Crystal, Symmetry, Case, Functional, Result
orthorhombic NaCuH₂O₂, No. 49, -, PBE, crystal density 3.401 g/cm3; average nearest-neighbor distance 1.419 Å; a-axis length 3.229 Å; lattice constant b 5.818 Å; length of lattice vector c 6.266 Å; O-site bond distance averaged over the first neighbor shell 0.986 Å
tetragonal Ba₂MnReSb₄, No. 119, -0.75% [110] uniaxial strain, SevenNet-0 (machine-learned potential), strain energy Es 0.273 meV/atom; uniaxial stress (tension positive) -0.393 GPa